{"formula": "monoclinic potassium hydrogen pyrosulfate (KHS₂O₇)", "sg": "P2₁/c, No. 14", "xc": "r²SCAN", "volume [Å³ per atom]": 13.7}